Computed values

Q: What does PBEsol give for chlorine substituting for oxygen in trigonal O6Ru2Sr (P-31m, #162) (1 in every 18 substituted)?
A: The M_tot per cell is 1 μ_B and the max. atomic spin moment ms is 0.215 μ_B.

Q: What does PBEsol give for trigonal As2Ba3S8 (P-3m1, #164)?
A: The effective mass of electrons is 0.34 m0.

Q: What does r2SCAN+SOC give for hafnium substituting for niobium (site 2 of 2) in trigonal Mo2Nb2P7Ta3 (P3m1, #156) (1 in every 6 substituted)?
A: The density of states within about 0.4 eV of the Fermi energy is 0.322 states/eV per atom.

Q: What does r2SCAN give for the (0 0 1) facet of aragonite (CCaO3) (thickness t = 4.0 Å)?
A: The surface energy is 0.69 J m⁻².
Measurements on CCaO3 (R-3c) find a surface energy of 0.23 J/m² (experimental).

Q: What does r2SCAN give for the (1 1 0) facet of cubic GaSc2Zn (Fm-3m, #225) (thickness t = 9.3 Å)?
A: The density of states within about 0.2 eV of the Fermi energy is 0.812 states/eV per atom.

Task: estimate the HSE06 result for the (1 0 0) facet of tetragonal LaO2SbY (I4mm, #107) (thickness t = 9.8 Å) (remark: doubtful: it includes the strain energy of another functional's geometry).
Answer: surface energy 0.83 J m⁻²

Q: What does PET-OMat-S+D3(BJ) (machine-learned potential) give for monoclinic AlLiP2S6 (C2/c, #15)?
A: The V/N is 19.6 A^3/atom.

Q: What does MS-B86bl give for tetragonal As2CuPd7 (I4/mmm, #139)?
A: The density of states within about 0.4 eV of the Fermi energy is 0.494 states/eV per atom.